First-principles data

According to DFT (PBE), CaW2B2 [I4/mmm] has a volume per atom of 16 Å3/atom.